Al1 As2 In3 Sb2 [Amm2], germanium on the indium site (site 2 of 2), site fraction 1/12 by PET-OMat-S (machine-learned potential) => substitutional energy 0.7 eV
wurtzite-derived BeSiN2, tellurium on the beryllium site, site fraction 1/8 by HSE => substitutional energy 11.1 eV
Cd4 Pb1 S3 Se2 [C2/m], manganese on the cadmium site (next to 3 S and 3 Se), site fraction 1/12 by DFT-LDA (remark: doubtful: it includes the strain energy of another functional's geometry) => substitutional energy 0.4 eV
As2 Ba1 Cu6 [P4/mmm], phosphorus on the arsenic site, site fraction 1/8 by r2SCAN+SOC => substitutional energy -0.2 eV
γ-Mg2SiO4, molybdenum on the magnesium site, site fraction 1/16 by r²SCAN => substitutional energy 5.1 eV
B2 Rh5 Sc2 Ti1 [P4/mbm], lanthanum on the scandium site, site fraction 1/8 by HSE => substitutional energy 2.1 eV
Ga2 Ge3 N8 Zn3 [Cmm2], cadmium on the gallium site (site 1 of 2), site fraction 1/4 by r2SCAN+SOC (remark: doubtful: it includes the strain energy of another functional's geometry) => substitutional energy 3.0 eV
As1 Ge3 P2 [C2/m], aluminum on the germanium site (next to 1 Ge and 3 P), site fraction 1/18 by r2SCAN+D3(BJ) => substitutional energy -0.4 eV
Mo1 Nb2 P5 Ta2 [P-6m2], bismuth on the tantalum site, site fraction 1/6 by GGA-PBEsol => substitutional energy 5.5 eV
ZrAgZn2 [P4/mmm], W substituting for Zr, 1 in 8 by MACE-MPA-0 (machine-learned potential) => substitutional energy 1.6 eV
Mg2 Mo3 O8 [P63mc], silver on the magnesium site (6-fold site), site fraction 1/4 by DFT-LDA (remark: doubtful: it includes the strain energy of another functional's geometry) => substitutional energy 5.5 eV
La3RuIn [R3c], Mg substituting for In, 1 in 6 by HSE (remark: doubtful: it includes the strain energy of another functional's geometry) => substitutional energy 1.3 eV
N1 O1 Y2 [R-3m], carbon on the nitrogen site, site fraction 1/7 by r2SCAN+D3(BJ)-ATM => substitutional energy 2.2 eV
Cu3P2O8 [R3], Ge substituting for P (site 2 of 2), 1 in 4 by PET-OMat-S+D3(BJ) (machine-learned potential) (remark: not the ground state) => substitutional energy 2.9 eV
fluorite-type CoSi2, magnesium on the silicon site, site fraction 1/16 by DFT-LDA (remark: doubtful: it includes the strain energy of another functional's geometry) => substitutional energy 1.5 eV
rock-salt ScS [Fm-3m], Nb substituting for Sc, 1 in 16 by PET-OMat-S (machine-learned potential) => substitutional energy 2.7 eV
fergusonite YNbO4 [C2/c], sodium on the niobium site, site fraction 1/4 by optPBE-vdW => substitutional energy 12.0 eV
Ga1 Mg3 [R-3m], silicon on the gallium site (site 1 of 2), site fraction 1/8 by GGA-PBEsol => substitutional energy 0.4 eV
Ba3 Cl2 Si1 [Immm], selenium on the chlorine site, site fraction 1/10 by PET-MAD-S 1.6 (machine-learned potential) => substitutional energy 0.1 eV
In3 Pt7 [P-1], gold on the platinum site (site 1 of 4), site fraction 1/21 by PET-OMat-S (machine-learned potential) => substitutional energy 0.3 eV
Ge7 V10 [P-31m], antimony on the germanium site (12-fold site), site fraction 1/14 by r²SCAN => substitutional energy 1.2 eV
PdAl2 [Fm-3m], Sc substituting for Al, 1 in 16 by r²SCAN => substitutional energy 0.0 eV
Al2 Hf2 Ni3 Pd1 [P-4m2], manganese on the nickel site (site 2 of 3), site fraction 1/12 by HSE => substitutional energy 2.0 eV
ZnAs2 [P21/c], Ga substituting for Zn (site 1 of 2), 1 in 16 by HSE (remark: doubtful) => substitutional energy 0.8 eV